DFT results

When the reaction HCOOH* → HCO* + OH* on Ru(101̄5) precovered with 1.8 PhEt per nm² (1.69 nm² cell, PhEt: ethylbenzene) is calculated with harmonic transition-state theory on r²SCAN+rVV10//rev-vdW-DF2 (remark: the same calculation in rev-vdW-DF2 missed its lab check on clean surfaces' barriers; any barrier to entering the layer is left out), the common logarithm of the reaction probability per surface collision from the gas phase at 300 °C, layer blocking not included is 0.0.

We ran harmonic transition-state theory on RPBE//rev-vdW-DF2 on the elementary step Mo(CH₂CHCHCH₂)₃* → Mo(CH₂CHCHCH₂)₂(CH₂CHCCH₂)* + H* on H-covered Mo(110) with 11.4 preadsorbed H atoms per nm² (supercell area of 1.75 nm²) (remark: may be too fast, as any rise to the separated fragments isn't counted) and found that its common logarithm of the reaction probability per surface collision from the gas phase at 300 °C, layer blocking not included is -10.0.

We ran harmonic transition-state theory on rev-vdW-DF2 on HCOOH* → HCO* + OH* on CH₂CHCH₂/Ir(211) (CH₂CHCH₂ precoverage = 1.8 nm⁻²) (supercell area of 1.09 nm²) (remark: this method missed its lab check on clean surfaces' barriers; any barrier to entering the layer is left out) and found that its common logarithm of the reaction probability per surface collision from the gas phase at 300 °C, layer blocking not included is -0.2.

We ran harmonic transition-state theory on rev-vdW-DF2 on the formation of 2 O* from O₂* on Rh(211) carrying 1.7 EtCp groups/nm² (supercell area of 1.78 nm²) (remark: this method missed its lab check on clean surfaces' barriers; any barrier to entering the layer is left out) and found that its common logarithm of the reaction probability per surface collision from the gas phase at 300 °C, layer blocking not included is 0.0.